Computed values

formula & system & theory & remark & σ_peak (O K-edge absorption, 1st of 3 peaks) [Mb] & O K-edge XANES peak height (absolute cross section, 2nd of 3 peaks) [Mb] & peak absorption cross section σ_peak at the oxygen K edge (3rd peak out of 3) [Mb] \\
\hline
amorphous phase of InGaZnO4 (3 K/ps quench) & O atom (neighbours Ga at 1.88 Å (which has 4 O), Ga at 1.94 Å (4 O), Zn at 2.18 Å (4 O), In at 2.31 Å (5 O); 2.68 Å from the defect) at an O vacancy (charge +2; the missing O was bonded to 1 In, 2 Ga and 1 Zn; nearest metals In at 2.2 Å, Zn at 2.4 Å, Ga at 2.5 Å, Ga at 2.8 Å and In at 3.1 Å), 1 eV broadening, energies calibrated against the measured ZnO peak & r²SCAN with half a core hole & not checked against measurements; a learned potential made the glass & 1.20 & 0.97 & 0.52 \\